Computed values

LAK with a full core hole on r2SCAN geometries run on a-InGaO (In:Ga = 1:5), O atom (neighbours Ga at 1.82 Å (which has 4 O), Ga at 1.97 Å (4 O), In at 2.10 Å (5 O); 2.28 Å from the defect) at an O vacancy (charge +2; the missing O was bonded to 1 In and 2 Ga; nearest metals Ga at 2.2 Å, In at 2.3 Å, Ga at 2.7 Å, Ga at 2.9 Å and Ga at 3.3 Å) (remark: such values missed their lab check; a learned potential made the glass) finished: O K-edge onset energy relative to that of the same atom in the defect-free cell = -1.27 eV, defect-induced shift of the same atom's O K-edge absorption centroid = -0.22 eV
DFT (r2SCAN) run on fcc Ir Σ9 (114)[1-10] symmetrical tilt grain boundary containing B, areal solute density 0.8 atoms/nm² (remark: this method missed its lab check; a lower structure may exist) finished: minimum segregation energy over all sites, relative to the most stable bulk Ir site (negative if bound) = -1.68 eV
DFT-PBEsol run on rock salt ZnO with Mn on 16.7% of the cation sites, stress-free, one quasi-random Zn40Mn8O48 cell (remark: the same calculation in r2SCAN+rVV10 missed its lab check; a structure has almost no gap, so the k-mesh may be too coarse) finished: relative energy (wurtzite phase = 0) = 192.6 meV per formula unit
rev-vdW-DF2 run on bare MgO(100), ordered monolayer of the carboxylic acid C5H10O2 (R-COOH → RCOO* + H*, R = butyl, H* on a surface anion), 3.25 molecules per nm², 2 per cell (remark: this kind of calculation missed its lab check; such changes were mostly too negative) finished: WF shift vs. uncoated substrate (flat-band vacuum-level step) = 0.45 eV
r2SCAN+rVV10 run on SiO2 (amorphous, surface OH: 4.1 nm⁻²), band of the O-H stretch of hydrogen-bonded OH bonded to Si (the higher in wavenumber of 2 such; 2 modes per cell) at the reacting site before the step O-H* + (O)2Hf(C5H5)(NMe2)* → (O)3Hf(C5H5)* + HNMe2 (earlier: HfCp(NMe2)3 binds at O-H and loses NMe2 as HNMe2, then the grafted group loses NMe2 as HNMe2 to another O-H), cell covering 1.5 square nanometres (remark: not checked against measurements; one small patch, and a learned potential made the glass) finished: IR intensity per cell with the field normal to the surface = 25 km/mol
DFT (r2SCAN) run on Au on Ta's site in amorphous Ta50Si20N30, mean over sites (remark: not checked against measurements; a learned potential made the glass; only 1 site gave a value; sites were chosen for an easy hop of the host's atom) finished: binding energy to a neighboring Ta vacancy (positive = attractive) = 0.77 eV
DFT (r2SCAN) run on an O vacancy with added 2 Cl near the interface of amorphous SiO2 on amorphous InGaZnO4, 1.3 Å into the amorphous InGaZnO4 from interface 1 (remark: one site in one model; a metastable level in HSE06; the glass itself may hold the carrier; includes a wider rearrangement of the stack; its depth differs with its charge; the same calculation in HSE06 missed its lab check) finished: trap energy ET − EV for the +2/+1 transition, with respect to the a-InGaZnO4 valence band = 1.12 eV
transition-state theory with Eckart tunneling on ωB97M-V//ωB97X-D3(BJ) run on vapor-phase GeH2 insertion into a bond of TiI4 producing Ti(GeH2I)I3 (remark: this method missed its lab check on rates; in ωB97M-V at 300 °C it's limited by collisions, so only an upper bound; overstated, as the saddle lies below the reactants; may be far slower at low pressure) finished: decadic logarithm of the reaction rate constant in cm³ per molecule per second at 100 °C in the high-pressure limit = -9.6, decadic logarithm of the reaction rate constant in cm³ per molecule per second at 200 °C in the high-pressure limit = -9.5, decadic logarithm of the reaction rate constant in cm³ per molecule per second at 300 °C in the high-pressure limit = -9.5, decadic logarithm of the reaction rate constant in cm³ per molecule per second at 400 °C in the high-pressure limit = -9.4
r2SCAN+rVV10 run on hydroxylated alpha-Al2O3 (0001) carrying 15.3 × 10¹⁴ bridging OH/cm², band of the bend of OH bonded to two Al (mixed with the rock of CH3 bonded to Si; the lower in wavenumber of 2 such; 2 modes per cell) at the reacting site before the step O-H* + O-SiMe2(NMe2)* → (O)2SiMe2* + HNMe2 (earlier: SiMe2(NMe2)2 binds at O-H and loses NMe2 as HNMe2), cell covering 1.4 square nanometres (remark: such values missed their lab check in r2SCAN+rVV10) finished: harmonic vibrational frequency (intensity-weighted average) = 852 1/cm
rev-vdW-DF2 run on atomic N adsorbed on Al/Ru-terminated RuAl(110) finished: Bader net charge Q_ads = -1.11 e, ΔWF on adsorption, 1.01 nm² per adsorbate = 0.13 eV, top harmonic vibrational frequency of the adsorbed species = 589 1/cm
r2SCAN+rVV10 run on InGaZnO4 (amorphous, surface OH: 6.9 nm⁻²), band of the bend of OH bonded to Mo (mixed with the torsion of OH bonded to Mo; one mode per cell) at the reacting site after the step O-MoO2Cl* + H2O → O-MoO2(OH)* + HCl (earlier: MoO2Cl2 binds at O-H and loses Cl as HCl), cell covering 1.2 square nanometres (remark: not checked against measurements; one small patch, and a learned potential made the glass; the product may have lower forms) finished: IR intensity per cell with the field normal to the surface = 13 km/mol
DFT (r2SCAN) run on Si (Fd-3m), interstitial Ru at the 90° Shockley partial, Burgers vector 1/6⟨112⟩, line along ⟨110⟩, glide plane (111), core structure: glide set, with the single-period reconstruction, one defect per 15.4 Å of line (remark: this method missed its lab check) finished: segregation energy to the dislocation with EF at VBM + 0.08 eV, sign chosen so that positive means attraction = 1.14 eV, segregation energy to the dislocation with EF at VBM + 0.59 eV, sign chosen so that positive means attraction = 1.14 eV